Computed values

Task: estimate the r²SCAN+rVV10 with HSE06 band edges result for Y on the Ga site (Y_Ga) in tetragonal ordered Ga0.5Al0.5Sb (P-4m2) (an ordered alloy).
Answer: only thermodynamically stable charge state 0.00 e

Task: estimate the r²SCAN with HSE06 band edges result for Zr on the Ti site (Zr_Ti) in rhombohedral TiBaO3 (R3m).
Answer: only thermodynamically stable charge state 0.00 e

Task: estimate the DD-RSH-CAM result for In on the Al site (In_Al) in cubic ordered AlSb0.75As0.25 (P-43m) (an ordered alloy).
Answer: only thermodynamically stable charge state 0.00 e